r²SCAN predicts that Cu2Te2O5Cl2 in P-4 has a Te–O nearest-neighbor distance of 1.88 angstrom, a Cu–O nearest-neighbor distance of 1.94 angstrom and a Cu–Cl nearest-neighbor distance of 2.22 angstrom.

r2SCAN+rVV10 gives Gd3UO4Br4 in Amm2 a Gd–O nearest-neighbor distance of 2.26 angstrom, a U–O nearest-neighbor distance of 2.32 angstrom and a Gd–Br nearest-neighbor distance of 3.14 angstrom.

r²SCAN gives Ta6Rh5Pt in Immm a Ta–Rh nearest-neighbor distance of 2.77 angstrom and a Ta–Pt nearest-neighbor distance of 2.82 angstrom.

r2SCAN+rVV10 gives YbMg2Bi2 in P-3m1 a Mg–Bi nearest-neighbor distance of 2.90 angstrom and an Yb–Bi nearest-neighbor distance of 3.27 angstrom.

r²SCAN predicts that SrNi4C2 in Cmmm has a Ni–C nearest-neighbor distance of 1.88 angstrom and a Sr–Ni nearest-neighbor distance of 3.06 angstrom.

r²SCAN gives Ca6PtAg3 in P21/m a minimum Ag–Ag interatomic distance of 2.83 angstrom, a Ca–Pt nearest-neighbor distance of 2.95 angstrom, a Ca–Ag nearest-neighbor distance of 2.98 angstrom and a Pt–Ag nearest-neighbor distance of 2.98 angstrom.

r²SCAN predicts that Na3B5O8S in P21/c has a B–O nearest-neighbor distance of 1.35 angstrom, a B–S nearest-neighbor distance of 1.82 angstrom and a Na–O nearest-neighbor distance of 2.31 angstrom.

r²SCAN gives YSc3Pt4 in P4/mmm a Sc–Pt nearest-neighbor distance of 2.84 angstrom and an Y–Pt nearest-neighbor distance of 2.94 angstrom.

r²SCAN predicts that TaVPt6 in P4/mmm has a minimum Pt–Pt interatomic distance of 2.77 angstrom, a Ta–Pt nearest-neighbor distance of 2.77 angstrom and a V–Pt nearest-neighbor distance of 2.79 angstrom.

r²SCAN gives Pu2TeF3 in C2/m a Pu–F nearest-neighbor distance of 2.38 angstrom and a Pu–Te nearest-neighbor distance of 3.31 angstrom.

r²SCAN predicts that La4RuZn2 in C2/m has a minimum Zn–Zn interatomic distance of 2.66 angstrom and a La–Ru nearest-neighbor distance of 2.69 angstrom.

r²SCAN predicts that InPa(BO3)2 in C2/c has a B–O nearest-neighbor distance of 1.36 angstrom, a Pa–O nearest-neighbor distance of 2.15 angstrom and an In–O nearest-neighbor distance of 2.81 angstrom.